Calculated properties

Formula	Symmetry	Case	Functional	Remark	Result
polar orthorhombic (Pca21) ZrO2 with In on 3.12% of the cation sites and Nb on 3.12% of the cation sites	-	stress-free, one quasi-random Zr30InNbO64 cell	r²SCAN+rVV10	not checked against measurements	mean optical permittivity 5.09
amorphous In-Ga-Zn oxide (In:Ga:Zn = 2:1:3)	-	Ga atom (bonded to 4 O; 3.21 Å from the defect) at an O vacancy holding two H (charge 0; as two H on metals; the missing O was bonded to 1 In, 1 Ga and 2 Zn; nearest metals Ga at 1.9 Å, Zn at 2.1 Å, Zn at 2.1 Å, In at 2.4 Å and Zn at 3.3 Å)	DFT (r2SCAN)	such values missed their lab check; a learned potential made the glass	quadrupole coupling C_Q of ⁷¹Ga 9.9 MHz; field-gradient asymmetry η 0.81
Ru2Al3	I4/mmm	F bound to the Al vacancy, energetically most favorable Al site, F adjacent to 4 Al and 1 Ru	DFT (r2SCAN)	not checked against measurements	binding energy of interstitial F to the vacancy (positive if they attract, without zero-point energy) 1.74 eV; binding energy of interstitial F to the vacancy (positive if they attract, with zero-point energy) 1.75 eV
interstitially incorporated H2 molecule in amorphous indium-zinc oxide (In:Zn molar ratio of 1:3)	-	averaged over sites neighbouring voids	DD-PBE0 + transition-state theory with r²SCAN prefactors	a learned potential made the glass; not checked against measurements	log10 of the lowest-barrier hop's rate per second (charge 0, H2 moves to another place, at 100 °C) 0.6; log10 of the lowest-barrier hop's rate per second (charge 0, H2 moves to another place, at 250 °C) 4.1; log10 of the lowest-barrier hop's rate per second (charge 0, H2 moves to another place, at 400 °C) 6.0
a random bcc Mo0.5Ti0.5 alloy	-	-	DFT (r2SCAN)	this method probably overstates the magnetism	lattice constant a 3.176 Å; mean Mo-Mo bond length 2.714 Å; mean Mo-Ti bond length 2.739 Å; mean Ti-Ti bond length 2.827 Å
reaction Ru(EtCp)(dmpd)* + O* → Ru(cyclo[C(CH2CH2)CHCHCHCH])(dmpd)* + OH* on Ru(10-11)	-	dmpd: 2,4-dimethylpentadienyl	optB88-vdW//rev-vdW-DF2	this method puts whole depositions too far uphill	reaction energy (each species adsorbed separately) -2.74 eV
CH/CoSi2(110) with mixed Co/Si termination	-	-	rev-vdW-DF2	this method missed its lab check	formation energy (against CH4(g) and H2(g)) 1.05 eV
a-SiO2 slab with 4.1 surface OH per nm²	-	TiCl4 adsorbed on a full inhibitor layer of acetic acid (bound by AcOH + OH* → C2H3O2* + H2O; 3.4 per nm²), slab cell with a surface area of 1.45 nm²	transition-state theory on HSE06-D3(BJ)//r²SCAN+rVV10	not checked against measurements; one patch of a glass that a learned potential made; the slab has a lower form; with estimated vibrations	Arrhenius activation energy of molecular desorption (250 °C) 0.86 eV; log10 of the rate constant of molecular desorption in s⁻¹ (150 °C) 7.4; log10 of the rate constant of molecular desorption in s⁻¹ (250 °C) 9.4; log10 of the rate constant of molecular desorption in s⁻¹ (350 °C) 10.7
W5Si3	I4/mcm	substitutional Si on the W sublattice paired with a single W vacancy	RPBE + transition-state theory with r²SCAN vibrations	the same calculation in r2SCAN missed its lab check on diffusion in compounds; a lower path may exist	log10 of the defect's own diffusion coefficient in cm²/s at 300 °C (in the basal plane) -32.8
reaction [Sn(HO2)(OH)3(H2O)2] + H2O2 ⇌ [Sn(HO2)2(OH)2(H2O)2] + H2O in aqueous solution	-	ligand, in any protonation state: peroxide	PBE0-D3(BJ)/SMD//B3LYP-D4 with 12 explicit outer waters	not checked against measurements, and ωB97M-V/SMD's mean absolute error on binding constants is 1.8 log units	log10 of the equilibrium constant at 25 °C -1.2
ordered Hf0.5Zr0.5O2	P21	yttrium dopant on a zirconium site (Y_Zr), alloy with an ordered atomic arrangement	DD-RSH-CAM	this method missed its lab check	transition level above valence band (+1/-1) 1.48 eV; transition level below conduction band (+1/-1) 5.26 eV
atomic Cl adsorbed on GaN(0001), with OH on three in four of the top Ga atoms and H2O on the rest	-	coverage 0.95 per nm²	HSE06-D3//r²SCAN+rVV10	not checked against measurements; the slab has an unscreened polarization field; the surface is metastable, as it has a lower form	adsorption energy (negative if bound) -0.76 eV; adsorption energy (against half a free Cl2 molecule) 0.56 eV
N_O defect in a-In-Ga-Zn-O with a cation ratio of In:Ga:Zn = 1:1:2	-	O site with bonds to Ga (1.79, 1.85 Å) and Zn (1.94 Å) before defect formation, εF at the CBM, μ = ½E(N2) and ½E(O2)	DD-PBE0	a learned potential made the glass; not checked against measurements, and a related check on crystals missed; a single hole may be bound too weakly; one site in one model	formation energy (charge 0) 4.65 eV
AlMe3 adsorbed on fluorinated MgO(111), with 13.1 bridging F per nm²	-	intact molecule, surface coverage 1.09 nm^-2	rev-vdW-DF2//r²SCAN+rVV10	not checked against measurements; counts from the monomer, though the vapour can be largely dimers	adsorption energy (negative if bound) -0.35 eV
isolated neutral H–La diatomic system	-	lowest electronic state found, relative to the separated-atom limit	scalar-relativistic r²SCAN	not checked against measurements; r2SCAN's free La atom has a configuration that isn't the lowest in CCSD(T)	interaction energy (1 Å apart) 12.91 eV; interaction energy (1.1 Å apart) 7.741 eV; interaction energy (1.2 Å apart) 4.331 eV; interaction energy (1.3 Å apart) 2.031 eV; interaction energy (1.4 Å apart) 0.362 eV; interaction energy (1.5 Å apart) -0.812 eV
vitreous LaAlO3	-	reaction La-O + H2O → La-OH + H-O of one molecule with one La-O bond, at one typical 2.5 Å bond of the attacked LaO8 unit, leaving-group O attached to 1 Al and 3 La, its other bonds at 92°, 98° and 104° to this one	PBE0-D3(BJ) on r²SCAN+rVV10 geometries	a learned potential made the glass	calculated gap of the cell at Γ (before the molecule comes) 5.87 eV; calculated gap of the cell at Γ (with the molecule beside it, before it reacts) 5.96 eV
bare Ru(0001) surface relative to the β-Si3N4(0001) surface with OH and NH densities of 6.0 and 6.0 nm⁻²	-	initial uptake of tricarbonyl(trimethylenemethane)ruthenium after the inhibitor butanal (100 Pa; a full layer wherever it stays), 10 Pa precursor partial pressure	transition-state theory on optB88-vdW//r²SCAN+rVV10 (no better than guessing on published processes)	r2SCAN+rVV10 missed its lab check on sticking probabilities; first steps on ideal surfaces, not a film's selectivity; the slab has a lower form; this approach missed its lab check on selectivity; uptake on Ru(0001) may be too high; uptake on hydroxylated Si3N4 may be too low	log10 of the uptake rate on Ru(0001) over that on hydroxylated Si3N4 (150 °C) 3.4
TiI4 adsorbed on silicon (100)-(2×1) with one OH and one H on every dimer, the OH groups lined up on the same side of the row	-	intact molecule, surface coverage 0.85 nm^-2	r²SCAN+rVV10	not checked against measurements	adsorption energy (negative if bound) -0.78 eV
gas-phase dissociative electron attachment e⁻ + RhCp(C2H4) → RhCp⁻ + C2H4	-	-	PBE0-D3(BJ)//ωB97X-D3(BJ)	not checked against measurements	thermochemical threshold energy at 0 K 1.22 eV
gas-phase DEA reaction TiHCl2 + e⁻ → TiHCl + Cl⁻	-	-	CCSD(T)//ωB97X-D3(BJ)	not checked against measurements	thermochemical threshold energy at 0 K 1.25 eV
sinoite (Si2N2O)	-	carbon–vacancy defect pair (C_N–V_O), charge 0, spin 1/2, about C1 symmetry, nucleus: N with 3 Si at 1.72 to 1.73 Å, 2.8 Å from the atom with the most spin	r²SCAN on HSE06 geometries	in a test radical the isotropic part was over 25% off the all-electron value	isotropic ¹⁴N hyperfine coupling a 8.84 MHz; axial ¹⁴N hyperfine coupling b (A∥ = a + 2b) 2.17 MHz
gas-phase dissociation BH2(SiMe3) → BH(SiMe3) + H	-	-	B2GP-PLYP-D3(BJ)//ωB97X-D3(BJ)	not checked against measurements	bond dissociation energy at 0 K 4.20 eV
one added water molecule (whole or as two hydroxyls) in amorphous In-Ga-Zn oxide (In:Ga:Zn = 1:3:6)	-	at a site beside a void where it rests at charge 0 as two hydroxyls, with O bonded to Zn at 2.01 Å, Zn at 2.22 Å, In at 2.28 Å, and O bonded to Ga at 2.06 Å, In at 2.17 Å, In at 2.20 Å, Fermi level at the conduction band minimum, against water vapour	HISS	a learned potential made the glass; not checked against measurements, and a related check on crystals missed; without dispersion; one site in one model	formation energy (charge 0) -0.85 eV
the gas-phase dissociation TeCl(NCO) → TeCl + NCO	-	-	PBE0-D3(BJ)//ωB97X-D3(BJ)	not checked against measurements	bond dissociation energy at 0 K 2.49 eV